indium monophosphide (InP), Ga_P, charge +3, spin 1/2, about Cs symmetry, nucleus: P with 4 In at 2.54 to 2.56 Å, 7.23 Å from the atom with the most spin, mean of 2 alike by r2SCAN on HSE06 geometries (remark: this charge is never the stable one; the isotropic part lacks core polarization) → isotropic hfcc a(³¹P) 23.5 MHz, ³¹P dipolar HFC A_dip (A∥ = A_iso + 2A_dip) 6.32 MHz